DFT results

Crystal	Symmetry	System	Method	Result
KBa2TlI6	R3, no. 146	Cs replacing Ba (Cs_Ba) (site 1 of 2), 1 out of 8	WC	total magnetization of the cell 1 μ_B; largest single-site spin moment (m_max) 0.194 μ_B
L10 CoNi	P4/mmm	(110) surface, 3.4 Å film	rMGGAC	magnetic moment 1.39 Bohr magnetons per atom
La2Rh2Ga	Cmce	(110) surface, 7.6 Å film	DFT-r2SCAN	computed bandgap energy 0.00 eV
WPt	Amm2, no. 38	Pd replacing Pt (Pd_Pt) (next to 4 Pt and 8 W), 1 out of 18	MACE-MPA-0 (machine-learned potential)	substitution energy 0.41 eV
Y2PtTe	R3m, no. 160	-	DFT-r2SCAN	cell parameter a 4.191 angstrom; lattice constant c 21.61 angstrom; ρ 7.585 g/cm3; mean nearest-neighbour distance 2.932 angstrom; separation of the closest pair of atoms 2.834 angstrom
NaPbIrH6	F-43m, no. 216	(1 1 0) surface, 5.2 Å thick film	DFT-HSE06	computed bandgap energy 2.95 eV
SrMgGe3	Cmcm, no. 63	-	DFT-r2SCAN	DOS within ~0.2 eV of E_F 0.296 states/eV per atom
Ge4Si5C3	P3m1, no. 156	neutral Ge antisite on the C site (Ge_C) (site 2 of 3), 36 atoms/cell	DFT-HSE06	DOS within ~0.4 eV of E_F 0.112 states/eV per atom